First-principles data

L12 TiIr₃ (Pm3̄m, #221)
functional: PBEsol
average DOS within approximately ±0.4 eV of the Fermi level: 0.692 states/eV per atom
Voigt–Reuss–Hill shear modulus: 184.0 GPa
polycrystalline Young's modulus (Hill): 465.1 GPa
C11: 478.1 GPa
C12: 253.7 GPa
C44: 256.3 GPa